Calculated properties

r2SCAN+D3(BJ) predicts that a 2D sheet of monoclinic I1 Rh1 Se1 (space group P21/m) (1 layer thick) has a cleavage energy of 0.28 J/m².
PBEsol predicts that tetragonal Li1 N2 U1(001) surface (space group I41/amd) (film 11.0 angstroms in thickness) has a mean distance to the nearest neighbour of 2.171 Å, a distance between the film's outermost nuclei of 8.123 Å and a shortest distance between two atoms of 2.162 Å.
PET-OMAD-S+D3(BJ) (machine-learned potential) gives a 2D sheet of monoclinic ordered Hf0.6Zr0.4SSe (space group Cm) (2-layer slab) a cleavage energy of 0.73 J/m².
PBEsol+D3(BJ) gives orthorhombic Li1 O2(001) surface (space group Pbca) (film 7.4 angstroms in thickness) an electron affinity of 4.33 eV.
MS1 gives Si substituting for N (SiN) in trigonal In6 N1 P5 (space group P3m1) (1/4 substitution) (remark: doubtful: the moment doesn't fit the electron count, so bands are partly filled on this k-mesh) a net spin moment of the cell of 1.164 μB and a largest spin moment on one atom of 0.162 μB.
HSE06 predicts that As substituting for Se (AsSe) (site 3 of 4) in triclinic Cu2 Hf3 In2 Se8 (space group P-1) (1/16 substitution) has a calculated widest gap near the Fermi level of 0.585 eV and a calculated gap between filled and empty levels of 0.000 eV.
optB88-vdW gives a neutral Mn self-interstitial (Mn_i) in orthorhombic Mn3 Rb2 Se4 (space group Ibam) (supercell size: 36 atoms, reference: pure elements) (remark: not the ground state; doubtful: it includes the strain energy of another functional's geometry) a formation energy of 1.19 eV.
HSE06 predicts that Ga2Al3Sb5 (space group I-4m2) has a volume of 29.2 Å³ per atom.
r2SCAN predicts that the (110) surface of MnRhTe (space group F-43m) (4.3 Å film) has a net magnetic moment of 1.36 μB per atom.
PET-OMAD-S+D3(BJ) (machine-learned potential) gives monoclinic ordered Cd0.8Hg0.2Te0.3S0.1Se0.6 (space group Pm) a volume of 28.6 Å³ per atom.
SCAN gives rhombohedral Rh3 Sr2 Zn1 (space group R-3m) a density of states within about 0.4 eV of the Fermi level of 0.858 states/eV per atom.
HLE16 predicts that Rb2InBiBrCl5 (space group P1) has a hole mass (harmonic mean over directions) of 0.514 m_e.
HSE06 gives tetragonal ordered BaPbHf0.5Zr1.5O6 (space group P-4m2) a volume of 14.5 Å³ per atom.
vdW-DF-cx gives Nb substituting for Ti (NbTi) in a sheet of Pt1 Se4 Ti1 (1/6 substitution) (remark: doubtful: it includes the strain energy of another functional's geometry) a substitution energy of 1.33 eV.
WC predicts that orthorhombic Mo1 Ti1(010) surface (space group Pmmn) (film 14.1 angstroms in thickness) has a density of states within about 0.2 eV of the Fermi level of 1.173 states/eV per atom.
HSE12 gives triclinic B7 W6 Zr1 (space group P-1) (dopants close together) (remark: doubtful: it includes the strain energy of another functional's geometry) an interaction energy of the pair (negative for attraction) of 0.129 eV.